At the DD-r2SCAN level, the niobium–vacancy complex (Nb_{Hf}–V_{O}) in m-HfO2 (oxygen site having 4 hafnium neighbours, mean distance 2.20 Å, excess of spin-up over spin-down worth 1 μB at charge -2 and 2 μB at charge -3, charge -3 relaxed to a metastable form) (remark: the host also self-traps holes; such values missed their lab check) shows an emission width at 0 K (hole capture at charge -3) of 0.43 eV.